Computed values

* As dangling-bond centre with one As, one Ga and one In neighbour near the interface of Al2O3 and As-terminated In0.5Ga0.5As(001), 1.4 Å into the In0.5Ga0.5As from interface 2, the lower As-terminated (001) face of In0.5Ga0.5As against Al2O3, total charge +1, reaction: As-H + H in a bond of the channel → bare As + H2: r²SCAN (remark: one path at one site in one model; the bonds that change differ from those named; the reactants have a lower arrangement; not checked against measurements) energy of the initial state relative to the neutral dangling bond alone, H2 in the gas and a hole at the valence edge of In0.5Ga0.5As -0.24 eV